ZnDyCsTe₃ (Cmcm)
functional: HSE06
remark: 4f levels left out
computed smallest direct band-gap energy Eg,dir: 2.11 eV
experiment: band gap 2.12 eV (approximate value)

Mn₄BaGeSe₃ (Amm2)
functional: r²SCAN
density ρ: 4.68 g/cm³
formation energy ΔEcp relative to the most competing phases: 143 meV/atom
cohesive energy of the solid: 3.81 eV per atom

BiGaO3 (Pcca)
functional: r2SCAN+rVV10
density ρ: 7.92 g/cm³
formation energy ΔEcp relative to the most competing phases: 16 meV/atom
cohesive energy of the solid: 4.57 eV per atom

InMgLa (20-21) surface (P-62m)
functional: r²SCAN
surface energy: 0.98 J/m^2

MoVSi₄ (P4/mmm)
functional: r²SCAN
volume: 13.0 Å^3/atom

CdNa₂S₂ (P2₁/c)
functional: r2SCAN+rVV10
computed E_gap: 2.26 eV

Fe₂Sr₃O₅Cl₂ (I4/mmm)
functional: r2SCAN+rVV10
net magnetic moment μ: 0.00 μB per atom

Mn₃La₂O₉ (P-3m1)
functional: r²SCAN
ΔHf: -2.62 eV per atom

BaCo2(PO4)2 (R-3)
functional: r2SCAN+U
density ρ: 4.66 g/cm³

Os₂NbLu (331) surface (Fm-3m)
functional: r²SCAN
surface energy: 2.68 J/m^2

Li2AgO2 (Immm)
functional: r²SCAN
net magnetic moment μ: 0.00 μB per atom

Mn₃Ni₆Se₄S₄ (R3m)
functional: PBE
compression modulus: 86 GPa

CdGeO3 (I-4)
functional: r²SCAN
computed E_gap: 2.70 eV

hexagonal LaCl3 (P63/m)
functional: r2SCAN0
net magnetic moment μ: 0.00 μB per atom

trigonal Mn₂Sb₂O₇
functional: r2SCAN+U
remark: the magnetic order is undecided
net magnetic moment μ: 0.00 μB per atom

RuTlO₃ (Pm-3m)
functional: r²SCAN
density ρ: 9.63 g/cm³
formation energy ΔEcp relative to the most competing phases: 164 meV/atom
cohesive energy of the solid: 4.27 eV per atom
N(EF): 0.18 per eV per atom